Computed values

DFT-LDA predicts that wurtzite AlN alloyed with Ca and Zr at 8.33% and 8.33% of the cation sites, respectively ((0001) film, -3% biaxial strain, one Al₄₀Ca₄Zr₄N₄₈ SQS) (remark: not checked against measurements) has a basal-plane static dielectric constant at fixed strain of 9.20 and an ε33^S (static) of 11.06.